Computed values

1. KNb13O33 in P1: DFT-r2SCAN shear modulus G 64 GPa, Young's modulus (Y) 168 GPa